DFT results

Compound, Symmetry, System, Theory, Remark, Result, experiment
gallium aluminum nitride GaAlN2, P4/mmm, uniaxial strain ε = -2% along [001], PBE, -, static dielectric constant ε_0 36.9, -
GeSi5, I-4m2, -, PBE0, -, calculated bandgap 1.77 eV, -
Pt3Ni3GeSi2, Pm, -, MACE-MPA-0 (machine-learned potential), -, volume per atom 13.4 Å3/atom, -
ZnBi2GeO6, R3, -, HSEsol, -, calculated min. direct gap 4.446 eV, -
cubic diamond (C), -, -, HSE06@PBE, -, calculated bandgap 5.22 eV, "band gap = 5.5 eV (diamond, bulk)"
B4PN3, P-43m, -, r2SCAN, -, electron effective mass 0.35 m_0, -
lead aluminum tantalum oxide Pb2AlTaO6, P4/mmm, -, PBE0@PBE, -, calculated bandgap 3.53 eV, -
AlB2-type MgB2, -, "+4.5% [1-100] uniaxial strain, lateral dimensions fixed", PBE+D4, -, DOS(E_F) 0.233 states/eV per atom; mean magnitude of the group velocity on the Fermi surface 8.456 10⁵ m/s; total energy per atom referenced to zero strain 24.31 meV per atom; applied uniaxial stress (σ > 0 for tension) 17.81 GPa, -
LiMn8O13, R-3, -, PBE+U, -, volume per atom 11.4 Å3/atom, -
GaSbP2, P-4m2, P = 1.5 GPa, r²SCAN+rVV10, -, DOS(E_F) 0.449 states/eV per atom; mean magnitude of the group velocity on the Fermi surface 5.774 10⁵ m/s, -
MgSnSeTe, P4/mmm, uniaxial strain ε = -0.75% along [110], PBE, -, calculated bandgap 0.00 eV, -
Hf4S5SeTe2, P3m1, P = 2 GPa, r2SCAN, -, "near-Fermi-level density of states (DOS, window half-width ≈ 0.4 eV) 0.345 states/eV per atom", -
intermetallic NiAl3, R-3m, "(0001)-plane biaxial strain: +1.5%, cell clamped out of plane", rev-vdW-DF2, doubtful, mean magnitude of the group velocity on the Fermi surface 6.508 10⁵ m/s, -
B19 WIr, -, shear strain of +1.12% between the [001] and [010] directions, r2SCAN, -, mean nearest-neighbour distance 2.723 Å; minimum distance from W to its nearest neighbors 2.723 Å; d_max from W to its first coordination shell 2.821 Å, -
Ga4Al2PAs5, P3m1, -, GFN1-xTB (tight binding), without LO-TO splitting, ω_max(Γ) 348 1/cm, -
iron nickel oxide FeNi2O4, Fd-3m, "(001) biaxial strain, ε = -2.25%", PBEsol, doubtful, "near-Fermi-level density of states (DOS, window half-width ≈ 0.4 eV) 0.740 states/eV per atom; total energy per atom referenced to zero strain 4.790 meV per atom; mean in-plane stress σ_∥ (positive = tensile) -4.126 GPa", -
intermetallic MoRu2Al, Fm-3m, -, PET-OMat-S (machine-learned potential), -, polycrystalline P-wave velocity 5.941 km s⁻¹; transverse elastic wave velocity in the polycrystal 2.771 km s⁻¹; Debye temperature derived from elastic moduli 383.2 K, -
In3PSb2, I4/mmm, uniaxial strain ε = +0.8% along [100], PBE, -, volume per atom 26.6 Å3/atom, -
intermetallic Rb2BiPb3, R-3m, -, SevenNet-l3i5 (machine-learned potential), -, ΔH_f -0.23 eV atom⁻¹, -
Mg5S4Te, R-3m, -, PET-MAD-S 1.6 (machine-learned potential), -, ΔH_f -1.52 eV atom⁻¹, -
In3GaSe3S, -, two-dimensional (2D) nanosheet, LDA, -, unit-cell edge length a 3.854 Å; lattice parameter b 6.670 Å; mean nearest-neighbour distance 2.498 Å; geometric thickness (center to center of the outermost atoms) 5.198 Å; d_max from S to its first coordination shell 2.522 Å, -
half-Heusler HfNiSi, -, uniaxial strain ε = +1.5% along [001], PET-OMat-S (machine-learned potential), -, lowest zone-centre optic mode frequency (negative when imaginary) 235.1 1/cm, -
Ca2ScVO6, I4/m, "+2% biaxial strain in the (001) plane, other dimensions held", PBE, -, total energy per atom referenced to zero strain 8.922 meV per atom; mean in-plane stress σ_∥ (positive = tensile) 6.013 GPa, -
bismuth scandium aluminum oxide Bi2ScAlO6, P4/mmm, -, PBEsol, -, volume per atom 11.8 Å3/atom, -